Crystal & Space group & Functional & Result \\
\hline
Li$_2$CdSe$_2$ & R3m & r²SCAN+rVV10 & cooling rate of a hot electron by polar phonons 1.863 eV/ps; time between a hot electron's emissions of polar phonons 15.5 fs; mass of a hot electron 0.196 mₑ; cooling rate of a hot hole by polar phonons 4.126 eV/ps; time between a hot hole's emissions of polar phonons 7.0 fs; mass of a hot hole 1.086 mₑ \\
InO(OH) & Cmc21 & r2SCAN & cooling rate of a hot electron by polar phonons 11.188 eV/ps; time between a hot electron's emissions of polar phonons 5.4 fs; mass of a hot electron 0.323 mₑ; difference 1/ε∞ − 1/ε0 behind the cooling 0.1677 \\
antifluorite Rb$_2$Se & Fm$\bar{3}$m & r²SCAN+rVV10 & cooling rate of a hot electron by polar phonons 1.115 eV/ps; time between a hot electron's emissions of polar phonons 7.6 fs; mass of a hot electron 0.344 mₑ; difference 1/ε∞ − 1/ε0 behind the cooling 0.1399 \\
SbAsSe$_3$ & R3m & r2SCAN & cooling rate of a hot electron by polar phonons 0.522 eV/ps; time between a hot electron's emissions of polar phonons 17.5 fs; mass of a hot electron 0.362 mₑ; difference 1/ε∞ − 1/ε0 behind the cooling 0.0468 \\
In$_3$AsSe$_3$ & Amm2 & r2SCAN & cooling rate of a hot electron by polar phonons 0.364 eV/ps; mass of a hot electron 0.126 mₑ; cooling rate of a hot hole by polar phonons 1.396 eV/ps; mass of a hot hole 1.269 mₑ; difference 1/ε∞ − 1/ε0 behind the cooling 0.0487 \\
Na$_2$CdSe$_2$ & Ibam & r²SCAN+rVV10 & cooling rate of a hot electron by polar phonons 1.367 eV/ps; time between a hot electron's emissions of polar phonons 8.8 fs; mass of a hot electron 0.233 mₑ; difference 1/ε∞ − 1/ε0 behind the cooling 0.1439 \\
KGeAs & R3m & r2SCAN & cooling rate of a hot electron by polar phonons 0.156 eV/ps; time between a hot electron's emissions of polar phonons 71.8 fs; mass of a hot electron 0.122 mₑ; cooling rate of a hot hole by polar phonons 0.296 eV/ps; time between a hot hole's emissions of polar phonons 36.8 fs; mass of a hot hole 0.485 mₑ \\
AgRhS2 & R-3m & r2SCAN & cooling rate of a hot electron by polar phonons 0.05 eV/ps; time between a hot electron's emissions of polar phonons 602.1 fs; mass of a hot electron 0.336 mₑ; difference 1/ε∞ − 1/ε0 behind the cooling 0.0016 \\